DFT results

Formula & Symmetry & Case & Theory & Remark & Result \\
\hline
I4/mcm Ta2B(001) on F-43m BeTe(110), fit 2 & - & - & r²SCAN+rVV10 & - & shortest interatomic distance across the interface 2.49 Å; dipole potential step across the interface 0.698 eV \\
Sr0.5Ca0.5SnO3/NaTaO3 on SrTiO3(001) & - & - & a dielectric-dependent hybrid+SOC & this method failed a lab check: barrier for electrons & conduction band step from the first layer to the second layer -0.192 eV \\
Sc$_4$VMo$_7$B$_8$C$_4$ & Amm2 & partner: MgO(001) & DFT-r2SCAN & - & work of adhesion to the (001) face of MgO calculated with the r²SCAN meta-GGA 0.89 J/m^2; W$_{adh}$/(2γ_film) on MgO(001) calculated with r²SCAN 0.14 \\
NaI(100) (Fm-3m) covered by PdSi(011) (Pnma) & - & - & r²SCAN+rVV10 & this method failed a lab check: work of separation & W$_{sep}$ 0.357 J/m^2 \\
R-3c Ga2O3(0001) on P63mc CdS(0001)A & - & - & r²SCAN+rVV10 with HSE06 band edges & - & valence band step from the substrate to the film -1.08 eV; conduction band step from the substrate to the film 1.37 eV \\
RbAlF$_4$(001) (P4/mbm) covered by Ar(100) (Fm-3m) & - & - & r²SCAN+rVV10 with HSE06 band edges & - & valence band step from the substrate to the film -3.52 eV; conduction band step from the substrate to the film -2.77 eV \\
F-43m BeS(110) on P63mc GaN(10-10) & - & - & r²SCAN+rVV10 & - & W$_{sep}$ 0.826 J/m^2; shortest interatomic distance across the interface 1.59 Å; dipole potential step across the interface 0.829 eV \\
Cu(100) (Fm-3m)/ZnSb$_2$O$_6$(100) (P4$_2$/mnm), lattice match 2 & - & - & r²SCAN+rVV10 with HSE06 band edges & this method failed a lab check: a barrier's change between two metals on one substrate & Schottky barrier Φ$_n$ -0.196 eV; Schottky barrier Φ$_p$ 3.01 eV \\
CaHI(001) (P4/nmm) covered by KZnF$_3$(100) (Pm-3m) & - & - & r²SCAN+rVV10 & - & W$_{sep}$ 0.371 J/m^2; shortest interatomic distance across the interface 3.03 Å; dipole potential step across the interface 0.836 eV \\
NaNO$_3$(10-14) (R-3c) covered by SrO(100) (Fm-3m) & - & - & r²SCAN+rVV10 & - & W$_{sep}$ 0.345 J/m^2; shortest interatomic distance across the interface 2.41 Å; dipole potential step across the interface -0.0242 eV \\
RaNdFe$_2$O$_5$ & P4/mmm & U: 5, valence: 3 & r²SCAN+U, with Nd³⁺ and U = 5 eV & - & r2SCAN+U band gap including 4f electrons 0.55 eV \\
Ge(100) (Fd-3m) covered by In(101) (I4/mmm) & - & - & r²SCAN+rVV10 & - & shortest interatomic distance across the interface 2.73 Å; dipole potential step across the interface -0.414 eV \\
P42/mnm MgF2(100) on Fm-3m PbS(100), fit 2 & - & - & r²SCAN+rVV10 with HSE06 band edges & - & valence band step from the substrate to the film -6.83 eV; conduction band step from the substrate to the film 2.36 eV \\
HgCdO$_2$(100) (C2/m) covered by Ir(111) (Fm-3m) & - & - & r²SCAN+rVV10 & - & shortest interatomic distance across the interface 2.08 Å; dipole potential step across the interface 0.784 eV \\
MoS$_2$(0001) (R3m) covered by AlWO$_4$(20-1) (C2/m) & - & - & r²SCAN+rVV10 & - & W$_{sep}$ 0.320 J/m^2; shortest interatomic distance across the interface 2.90 Å; dipole potential step across the interface 0.404 eV \\
CoSi$_2$(110) (Fm-3m) covered by RuO$_2$(100) (P4$_2$/mnm), lattice match 2 & - & - & r²SCAN+rVV10 & - & W$_{sep}$ 3.44 J/m^2; shortest interatomic distance across the interface 1.72 Å; ΔΦ (film relative to the substrate) 0.779 eV \\